{"formula": "freestanding (101)-oriented tetragonal Hf0.5Zr0.5O2 (P42/nmc) thin film with a thickness of 6 cation layers", "case": "indices based on a 3.6 × 3.6 × 5.2 Å cell, Hf/Zr alternating planes, bare surfaces, 1 Zn at Hf sites with 1 V_O per 45 Å² cell, dopants in the central layers", "xc": "PBEsol on r2SCAN+rVV10 geometries", "remark": "not checked against measurements; the doped film is only metastable; includes a rearrangement of a face", "Zn solution energy with wurtzite ZnO as source and monoclinic HfO2 as sink [eV per Zn]": 1.414, "magnitude of the doping-induced change in the vacuum-level step [eV]": 0.20}
{"formula": "clean W(110)", "case": "band of the C-C stretch of CH3 bonded to C (mixed with the rock of CH3 bonded to C; skeletal bend at S bonded to C and three W; one mode per cell) at the reacting site after the step EtSH → SEt* + H* (EtSH dissociates at a bond to H), A_cell = 1.1 nm²", "xc": "r2SCAN+rVV10", "remark": "such values missed their lab check in r2SCAN+rVV10; the product may have lower forms", "ω_harm [cm⁻¹]": 1060, "harmonic frequency ω of the deuterated analog (D for H) [cm⁻¹]": 902}
{"formula": "α-cristobalite SiO2(101) with 4.9 single silanols per nm²", "case": "reaction O-Ta(NMe2)4* + OH → O-Ta(NMe2)3(OH)* + NMe2 (ligand's substitution by a radical; following O-H* + Ta(NMe2)5 → O-Ta(NMe2)4* + HNMe2; the grafted Ta is bonded to one O of the surface), 1.63 nm² cell", "xc": "r2SCAN+rVV10", "remark": "the saddle may be that of another motion", "transition-state Bader charge of the reacting Ta atom [e]": 2.81, "transition-state Bader charge of the reacting N atom [e]": -0.81, "transition-state Bader charge of the reacting O atom [e]": -1.22}
{"formula": "wurtzite AlN", "sg": "P63mc, no. 186", "case": "substitutional Y impurity at the Al site paired with a substitutional Sc impurity at the Al site, in the q = 0 charge state", "xc": "r2SCAN", "remark": "such values missed their lab check, which had only other elements", "initial-state ΔBE(Al 2p) vs. defect-free crystal (single atom at r = 2.8 Å from defect center) [eV]": -0.17, "initial-state ΔBE(Al 2p) vs. defect-free crystal (single atom at r = 3.7 Å from defect center) [eV]": 0.24, "Al 2p binding-energy shift from the defect-free crystal in the initial-state approximation (average of 2 atoms 4.1 Å from the defect center) [eV]": -0.11, "Al 2p binding-energy shift from the defect-free crystal in the initial-state approximation (average of 2 atoms 4.4 Å from the defect center) [eV]": 0.00, "initial-state ΔBE(Al 2p) vs. defect-free crystal (single atom at r = 6.1 Å from defect center) [eV]": 0.29}
{"formula": "TiSi2", "sg": "Cmcm, no. 63", "case": "vacancy-mediated Ni diffusion, replacing titanium, paired with a titanium vacancy, with a < c < b", "xc": "optB86b-vdW on r2SCAN geometries", "remark": "not checked against measurements", "vacancy–solute binding energy, positive for attraction [eV]": 0.07}
{"formula": "amorphous In-Ga-Zn oxide (In:Ga:Zn = 1:3:6)", "case": "O atom (neighbours Zn at 1.94 Å (which has 4 O), Zn at 1.96 Å (4 O), Zn at 1.97 Å (4 O), In at 2.36 Å (6 O)), defect-free, quenched sample 8", "xc": "r2SCAN ΔSCF", "remark": "not checked against measurements; a learned potential made the glass", "O 1s binding energy relative to the average for oxygen in the defect-free film [eV]": -0.41}
{"formula": "amorphous In-Zn oxide (In:Zn = 1:2)", "case": "Zn atom (neighbours O at 1.92, 1.99 and 2.00 Å; H at 1.75 Å; nearest metal Zn at 3.02 Å; 1.75 Å from the defect) at an O vacancy holding two H (charge 0; as two H on metals; the missing O was bonded to 1 In and 3 Zn; nearest metals Zn at 1.9 Å, Zn at 2.0 Å, In at 2.1 Å, Zn at 2.7 Å and Zn at 2.9 Å)", "xc": "HSE06 ΔSCF on r2SCAN geometries", "remark": "not checked against measurements; a learned potential made the glass", "Zn 2p binding energy relative to the average for zinc in the defect-free film [eV]": 0.76}
{"formula": "AlTiN2", "sg": "I41/amd, no. 141", "case": "C hopping between interstitial positions, stable site: C in place of N, N pushed out, slowest path, the [001] direction", "xc": "RPBE + harmonic transition-state theory on rescaled r2SCAN geometries and vibrations", "remark": "not checked against measurements; most of the impurity would be trapped at vacancies, so a measured diffusivity would be lower", "log₁₀[D(100 °C)/(m² s⁻¹)]": -36.6, "log₁₀[D(400 °C)/(m² s⁻¹)]": -22.9, "log₁₀[D(800 °C)/(m² s⁻¹)]": -16.5, "Arrhenius activation energy Ea of diffusion at 400 °C [eV]": 2.27, "log10 of the diffusion pre-exponential factor D0 (m²/s) at 400 °C": -5.9}